With DFT-HSE06, we obtain for S_{O} in monoclinic HfO₂ (at the O site with 3 Hf neighbors (average distance 2.08 Å), spin moment 1 μB in the +5 charge state and 0 μB in the +4 charge state) (remark: it has rearranged away from the named sites; one charge is never the lowest (negative U); the same atoms are lower as another defect; an unsure charge correction; such values missed their lab check) a relaxation energy in charge state +5, from the equilibrium geometry of charge state +4 of 1.18 eV, a Huang–Rhys factor for lattice relaxation after the charge-state change +4 → +5, evaluated in charge state +5 of 30, an effective phonon frequency ħΩ for charge state +5 in the +5/+4 configuration coordinate diagram of 34 meV, a relaxation energy in charge state +4, from the equilibrium geometry of charge state +5 of 1.36 eV, a Huang–Rhys factor for lattice relaxation after the charge-state change +5 → +4, evaluated in charge state +4 of 49 and an effective phonon frequency ħΩ for charge state +4 in the +5/+4 configuration coordinate diagram of 24 meV.